[LAK] B3 AlAs, (110) face, 10.1 Å film (remark: doubtful: it includes the strain energy of another functional's geometry): surface energy γ = 0.90 J m⁻²
[PET-OMat-S (machine-learned potential)] TiO2(B), (100) face, 5.8 Å film: surface energy γ = 0.38 J m⁻²; vs lab value: TiO2 (rutile, P42/mnm): mean surface energy 2.2 J/m² (calorimetry)
[DFT-PBE] Ga2AsN (Cm), (010) surface, 10.7 Å film (remark: doubtful: it includes the strain energy of another functional's geometry): surface energy γ = 0.56 J m⁻²
[PET-OMat-S (machine-learned potential)] ordered Sc0.8Al0.2N (No. 12), (100) face, 9.1 Å film: surface energy γ = 3.03 J m⁻²
[DFT-PBE] Si3C2Ge (I-4m2), (100) surface, 6.5 Å film (remark: doubtful: it includes the strain energy of another functional's geometry): surface energy γ = 1.21 J m⁻²
[SevenNet-0 (machine-learned potential)] ordered CuCl0.5Br0.5 (No. 26), (010) face, 6.6 Å film: surface energy γ = -0.03 J m⁻²
[PET-MAD-S 1.6 (machine-learned potential)] orthorhombic NiGe (Pnma), (001) surface, 8.6 Å film: surface energy γ = 1.52 J m⁻²
[DFT (r2SCAN)] β-Ga2O3 (No. 12), (100) face, 17.9 Å film: surface energy γ = 0.68 J m⁻²
[DFT-PBE] SrCu2O3 (strontium copper oxide) (No. 65), (100) face, 4.0 Å film: surface energy γ = 0.81 J m⁻²
[DFT-PBEsol] chalcopyrite CuInSe2, (110) face, 8.3 Å film (remark: doubtful: it includes the strain energy of another functional's geometry): surface energy γ = 0.40 J m⁻²
[DFT-PBEsol] HfMnGe (hafnium manganese germanide) (No. 189), (10-10) face, 22.6 Å film: surface energy γ = 2.45 J m⁻²
[DFT-PBE] AuCu5 (P2/m), (001) surface, 6.4 Å film: surface energy γ = 1.43 J m⁻²
[PET-OMat-S (machine-learned potential)] Ni3Fe (Pmmn), (100) surface, 4.0 Å film: surface energy γ = 2.03 J m⁻²
[DFT (LDA)] L10 NiFe, (101) face, 6.2 Å film (remark: doubtful: it includes the strain energy of another functional's geometry): surface energy γ = 2.92 J m⁻²
[DFT-PBEsol] Ga3PAs2 (No. 44), (010) face, 5.9 Å film: surface energy γ = 0.76 J m⁻²
[DFT (LDA)] BeZnO2 (P3m1), (11-20) surface, 5.9 Å film (remark: doubtful: it includes the strain energy of another functional's geometry): surface energy γ = 0.96 J m⁻²
[PET-OMat-S (machine-learned potential)] In (Im-3m), (001) surface, 17.1 Å film: surface energy γ = 0.39 J m⁻²; vs lab value: In (I4/mmm): mean surface energy 0.6 J/m²
[rigid-ion Morse (force field)] ordered Mg0.5Zn0.5O (No. 160), (11-20) face, 8.1 Å film: surface energy γ = 1.28 J m⁻²
[DFT-PBEsol] TaNSe (No. 14), (001) face, 8.4 Å film: surface energy γ = 1.34 J m⁻²
[revPBE] ordered TaAs0.5P0.5 (No. 187), (11-20) face, 8.3 Å film (remark: doubtful: it includes the strain energy of another functional's geometry): surface energy γ = 2.20 J m⁻²
[DFT-PBEsol] ZrPtSi2 (Pmn21), (100) surface, 4.1 Å film: surface energy γ = 1.48 J m⁻²
[DFT (LDA)] rock-salt InN (Fm-3m), (001) surface, 18.6 Å film (remark: doubtful: it includes the strain energy of another functional's geometry): surface energy γ = 1.11 J m⁻²
[PET-OMat-S (machine-learned potential)] CoNiGeSi (No. 26), (010) face, 11.8 Å film: surface energy γ = 1.88 J m⁻²
[CHGNet 0.3.0 (machine-learned potential)] Cu (No. 225), (001) face, 7.2 Å film: surface energy γ = 1.02 J m⁻²; vs lab value: Cu (Fm-3m): mean surface energy 1.725 J/m²
[DFT-PBE] HfZrCN (No. 160), (11-20) face, 6.5 Å film: surface energy γ = 3.03 J m⁻²
[MACE-MPA-0 (machine-learned potential)] LaLuO3 (lanthanum lutetium oxide) (No. 11), (100) face, 11.9 Å film: surface energy γ = 0.63 J m⁻²
[DFT-PBE] rock-salt HfC (Fm-3m), (001) surface, 20.9 Å film: surface energy γ = 1.72 J m⁻²; vs lab value: HfC (phase not stated): mean surface energy 2.13 J/m² (1723 K, multiphase equilibrium)
[revPBE+D3(BJ)] InGaZnO4 (indium gallium zinc oxide) (No. 160), (11-20) face, 8.3 Å film (remark: doubtful: it includes the strain energy of another functional's geometry): surface energy γ = 1.38 J m⁻²
[DFT-PBE] intermetallic LaIn3 (No. 221), (111) face, 10.8 Å film (remark: doubtful: it includes the strain energy of another functional's geometry): surface energy γ = 0.69 J m⁻²
[CHGNet 0.3.0 (machine-learned potential)] half-Heusler MnPtSb, (110) face, 4.4 Å film: surface energy γ = 0.55 J m⁻²
[PET-MAD-S 1.6 (machine-learned potential)] InBPAs (No. 156), (11-20) face, 3.7 Å film: surface energy γ = 0.33 J m⁻²
[optB88-vdW] TaNbAsP (Imm2), (100) surface, 6.7 Å film (remark: doubtful: it includes the strain energy of another functional's geometry): surface energy γ = 2.44 J m⁻²